| crystal | case | functional | remark | log10 of the site-normalized net reaction rate in s⁻¹ at 150 °C, with competing channels neglected | log10 of the site-normalized net reaction rate in s⁻¹ at 250 °C, with competing channels neglected | log10 of the site-normalized net reaction rate in s⁻¹ at 350 °C, with competing channels neglected |
|---|---|---|---|---|---|---|
| a-MoO3 with 4.1 OH/nm² (Mo native oxide model) | reaction [C2H3O2]* + Hf(NMe2)4 → NMe2* + [C2H3O2]Hf(NMe2)3* (Hf(NMe2)4 = tetrakis(dimethylamido)hafnium) at a full inhibitor layer of acetic acid (bound by AcOH + OH* → C2H3O2* + H2O; 4.1 per nm²), less one molecule per cell,, 1.46 nm² cell, gas at 10 Pa | transition-state theory on r2SCAN+rVV10 | not checked against measurements; a structure isn't fully relaxed; from a constrained structure, not a true saddle; its electronic state is in doubt; one patch of a glass that a learned potential made; the product can fall back, so it assumes a further step that takes 1 s; the reference layer relaxed to a lower form; with estimated vibrations | 0.3 | 0.0 | -2.3 |